Calculated properties

## hexagonal zirconium silver antimonide Zr5AgSb3 in No. 193
r2SCAN meta-GGA results
shear modulus: 64.9 GPa
Young's modulus: 165 GPa
Poisson ratio: 0.27
density: 7.99 g/cm³
hydrostatic bulk modulus: 121 GPa
universal anisotropy index: 0.25

## Ba2PtCu in R3m
r²SCAN+rVV10 results
shear modulus: 7.0 GPa
Young's modulus: 19.0 GPa
Poisson ratio: 0.35
density: 6.17 g/cm³
hydrostatic bulk modulus: 18.7 GPa
universal anisotropy index: 8.9

## Nb4Co5Bi5 in I-4
r2SCAN meta-GGA results
shear modulus: 67.3 GPa
Young's modulus: 173 GPa
Poisson ratio: 0.29
density: 10.5 g/cm³
hydrostatic bulk modulus: 135 GPa
universal anisotropy index: 0.06

## Ba2LaIr3O12 in R-3m
r2SCAN meta-GGA results
shear modulus: 50.5 GPa
Young's modulus: 132 GPa
Poisson ratio: 0.31
density: 7.84 g/cm³
hydrostatic bulk modulus: 113 GPa
universal anisotropy index: 0.30

## tetragonal nickel cobalt gallium oxide NiCoGaO4 in No. 91
r²SCAN+U results
shear modulus: 93.8 GPa
Young's modulus: 245 GPa
Poisson ratio: 0.31
density: 6.17 g/cm³
hydrostatic bulk modulus: 209 GPa
universal anisotropy index: 0.23

## cubic intermetallic Ba3Ir4Zn4 in No. 217
r2SCAN meta-GGA results
shear modulus: 41.3 GPa
Young's modulus: 106 GPa
Poisson ratio: 0.28
density: 9.71 g/cm³
hydrostatic bulk modulus: 82.1 GPa
universal anisotropy index: 0.13

## monoclinic Sc6ON5 in No. 12
r2SCAN meta-GGA results
shear modulus: 164 GPa
Young's modulus: 390 GPa
Poisson ratio: 0.19
density: 4.37 g/cm³
hydrostatic bulk modulus: 210 GPa
universal anisotropy index: 0.01

## orthorhombic intermetallic La2Rh2Ga in No. 71
r2SCAN meta-GGA results
shear modulus: 20.9 GPa
Young's modulus: 58.3 GPa
Poisson ratio: 0.40
density: 8.33 g/cm³
hydrostatic bulk modulus: 92.9 GPa
universal anisotropy index: 1.3

## Fe3B7O13F boracite
r²SCAN+U results
shear modulus: 80.6 GPa
Young's modulus: 205 GPa
Poisson ratio: 0.27
density: 3.48 g/cm³
hydrostatic bulk modulus: 147 GPa
universal anisotropy index: 0.29

## hexagonal Sc4C2BiP in No. 187
r2SCAN meta-GGA results
shear modulus: 56.8 GPa
Young's modulus: 143 GPa
Poisson ratio: 0.26
density: 5.29 g/cm³
hydrostatic bulk modulus: 99.5 GPa
universal anisotropy index: 0.22

## orthorhombic manganese sulphate (MnSO4) in No. 31
r²SCAN+U results
shear modulus: 35.4 GPa
Young's modulus: 91.3 GPa
Poisson ratio: 0.29
density: 3.61 g/cm³
hydrostatic bulk modulus: 70.9 GPa
universal anisotropy index: 0.20
experiment: MnSO4 (α, Cmcm): density 3.46 g/cm³ (X-ray density, from lattice constants)

## tetragonal Sr2CaBN3 in No. 123
r2SCAN meta-GGA results
shear modulus: 27.2 GPa
Young's modulus: 73.0 GPa
Poisson ratio: 0.34
density: 3.85 g/cm³
hydrostatic bulk modulus: 75.2 GPa
universal anisotropy index: 3.1

## tetragonal intermetallic Pt6GaBi in No. 123
r2SCAN meta-GGA results
shear modulus: 41.5 GPa
Young's modulus: 117 GPa
Poisson ratio: 0.40
density: 18.5 g/cm³
hydrostatic bulk modulus: 203 GPa
universal anisotropy index: 0.38

## orthorhombic terbium ruthenium germanide TbRuGe in No. 62
r2SCAN meta-GGA results
shear modulus: 51.7 GPa
Young's modulus: 137 GPa
Poisson ratio: 0.33
density: 9.86 g/cm³
hydrostatic bulk modulus: 132 GPa
universal anisotropy index: 0.36

## Sc5Hf3 in Pmm2
r2SCAN meta-GGA results
shear modulus: 43.8 GPa
Young's modulus: 110 GPa
Poisson ratio: 0.25
density: 6.66 g/cm³
hydrostatic bulk modulus: 72.9 GPa
universal anisotropy index: 0.03

## hexagonal magnesium hafnium carbide MgHf2C in No. 194
r2SCAN meta-GGA results
shear modulus: 53.3 GPa
Young's modulus: 137 GPa
Poisson ratio: 0.28
density: 8.96 g/cm³
hydrostatic bulk modulus: 104 GPa
universal anisotropy index: 2.4